Simulation summary

compound, symmetry, functional, remark, formation energy [eV per atom]
SnGe2STe2, P-3m1, PBEsol, -, -0.17
KNaZnCdSbP, "P3m1, #156", LDA, -, -0.34
HfTe2, P63/mmc, r2SCAN-L, doubtful: it includes the strain energy of another functional's geometry, -0.81
Y2Zn2In, "P4/mbm, #127", PET-OMat-S (machine-learned potential), -, -0.46
Ga5AlN2As4, "Cm, #8", r2SCAN, -, -0.34
CuCo7, "P-6m2, #187", PBEsol, -, 0.05
Fr2HfH6, P-3m1, SCAN, -, -0.16
Cu2HgSiSSe3, Cm, PBEsol, -, -0.32
GdSiO, "C2/m, #12", PBEsol, -, -2.22
MgCu2SnSe4, "I-4, #82", PET-OMAD-S (machine-learned potential), -, -0.49
Cr3FeS4, "I-42m, #121", TM, doubtful: it includes the strain energy of another functional's geometry, -0.24
Pb2MgSbAs, "Cmc2_1, #36", r2SCAN, -, -0.21
CdMg3O4, "Pmm2, #25", MACE-MPA-0 (machine-learned potential), -, -2.33
LiAlS2, R3m, vdW-DF-C09, doubtful: it includes the strain energy of another functional's geometry, -1.38
ZrNbZn6, Amm2, MACE-MPA-0 (machine-learned potential), -, -0.22
CaCu2As2, "P4/nmm, #129", HSE06, doubtful: it includes the strain energy of another functional's geometry, -0.59